formula & symmetry & system & theory & remark & result \\
\hline
AlAs & - & film with its surfaces parallel to the (001) planes, ~8 Å thick, outermost Al replaced by Ga & PW91 & - & D(E) averaged from about 0.2 eV below to about 0.2 eV above E_F 0.445 states/eV per atom \\
theta-Al2Cu (101) surface & No. 140 & thickness t = 5.7 Å & DFT-LDA & - & D(E) averaged from about 0.2 eV below to about 0.2 eV above E_F 0.333 states/eV per atom \\
BaAl4 & I4/mmm & (100) surface, 13.6 Å film & GGA-PBEsol & doubtful & D(E) averaged from about 0.2 eV below to about 0.2 eV above E_F 0.374 states/eV per atom \\
B20 AuBe (001) surface & - & thickness t = 9.3 Å & r2SCAN+D3(BJ)-ATM & - & D(E) averaged from about 0.2 eV below to about 0.2 eV above E_F 0.250 states/eV per atom \\
TiN (001) surface & - & thickness t = 16.8 Å & vdW-DF & - & D(E) averaged from about 0.2 eV below to about 0.2 eV above E_F 0.421 states/eV per atom \\
FeNiB2 (100) surface & No. 31 & thickness t = 9.2 Å & RPBE & doubtful & D(E) averaged from about 0.2 eV below to about 0.2 eV above E_F 0.434 states/eV per atom \\
CsCl-type RuAl & - & - & r²SCAN & - & D(E) averaged from about 0.2 eV below to about 0.2 eV above E_F 0.732 states/eV per atom; ⟨v_F⟩ 5.963 10⁵ m/s \\
TiRu2Al & P4/mmm & - & GGA-PBEsol & - & D(E) averaged from about 0.2 eV below to about 0.2 eV above E_F 0.627 states/eV per atom; ⟨v_F⟩ 3.874 10⁵ m/s \\
MgAg3 & - & film with its surfaces parallel to the (100) planes, ~8 Å thick, outermost Mg replaced by Zn & revPBE & doubtful & D(E) averaged from about 0.2 eV below to about 0.2 eV above E_F 0.340 states/eV per atom \\
In2CO (11-20) surface & No. 160 & thickness t = 5.5 Å & GGA-PBE & doubtful & D(E) averaged from about 0.2 eV below to about 0.2 eV above E_F 0.258 states/eV per atom \\
IrPd2NiSi2 & No. 156 & - & r²SCAN & - & D(E) averaged from about 0.2 eV below to about 0.2 eV above E_F 0.359 states/eV per atom \\
PdTa2S3Se3 & Cm & - & vdW-DF2 & - & D(E) averaged from about 0.2 eV below to about 0.2 eV above E_F 0.158 states/eV per atom \\
LaBi2 & Cmce & (110) surface, 6.9 Å film & vdW-DF-cx & doubtful & D(E) averaged from about 0.2 eV below to about 0.2 eV above E_F 0.380 states/eV per atom \\
HfZrNbN3 & Imm2 & (010) surface, 9.0 Å film & GGA-PBEsol & doubtful & D(E) averaged from about 0.2 eV below to about 0.2 eV above E_F 0.392 states/eV per atom \\
MnP-type PdSi & Pnma & (100) surface, 8.3 Å film & GGA-PBEsol & - & D(E) averaged from about 0.2 eV below to about 0.2 eV above E_F 0.384 states/eV per atom \\
Ni2Cu (100) surface & No. 139 & thickness t = 3.7 Å & GGA-PBE & - & D(E) averaged from about 0.2 eV below to about 0.2 eV above E_F 1.237 states/eV per atom; DOS spin polarization near E_F -73.37 %; maximum local spin moment 0.769 μB \\
Zr2Ti2CrN5 & No. 71 & - & GGA-PBEsol & - & D(E) averaged from about 0.2 eV below to about 0.2 eV above E_F 0.392 states/eV per atom; DOS spin polarization near E_F 5.54 %; maximum local spin moment 2.237 μB \\
LaTh3Zn2 & Fmm2 & (110) surface, 7.3 Å film & r²SCAN & - & D(E) averaged from about 0.2 eV below to about 0.2 eV above E_F 1.037 states/eV per atom \\
NbWMo & - & film with its surfaces parallel to the (010) planes, ~9 Å thick, indexed on the ordered crystal's axes & revPBE & - & D(E) averaged from about 0.2 eV below to about 0.2 eV above E_F 0.853 states/eV per atom \\
Fe3CoPdNi (010) surface & No. 38 & thickness t = 7.1 Å & DFT-LDA & - & D(E) averaged from about 0.2 eV below to about 0.2 eV above E_F 1.076 states/eV per atom; DOS spin polarization near E_F -62.98 %; maximum local spin moment 2.864 μB \\
GdScSi2 & Amm2 & (110) surface, 8.4 Å film & r²SCAN & - & D(E) averaged from about 0.2 eV below to about 0.2 eV above E_F 0.631 states/eV per atom; DOS spin polarization near E_F 9.17 %; maximum local spin moment 7.137 μB \\
IrNiGe2 (100) surface & No. 31 & thickness t = 5.4 Å & r²SCAN & - & D(E) averaged from about 0.2 eV below to about 0.2 eV above E_F 0.471 states/eV per atom \\
AuAg (11-20) surface & No. 187 & thickness t = 8.8 Å & GGA-PBE & doubtful & D(E) averaged from about 0.2 eV below to about 0.2 eV above E_F 0.224 states/eV per atom \\
Hf3Ge2 & No. 127 & - & DFT-LDA & - & D(E) averaged from about 0.2 eV below to about 0.2 eV above E_F 0.702 states/eV per atom \\